First-principles data

hybrid DFT (HSE06) predicts that H_i near the o-Hf$_{0.5}$Zr$_{0.5}$O$_2$(100)/a-Al$_2$O$_3$ interface (at a depth of 6.4 Å inside orthorhombic Hf$_{0.5}$Zr$_{0.5}$O$_2$ measured from interface 1, with 1 O bond(s) in the +1 charge state and 1 Hf plus 2 Zr bonds in the -1 charge state) (remark: one site in one model; a metastable level; the H stays a proton, with its electrons on the stack's own atoms; this method missed its lab check; includes rebonding) has a vertical level above valence band of orthorhombic Hf0.5Zr0.5O2 (charge 0 to +1) of 3.72 eV, a relaxation energy after the vertical transition (charge 0 to +1) of 1.43 eV and a mass-weighted displacement ΔQ between the charge states (+1/0) of 2.8 amu^½ Å.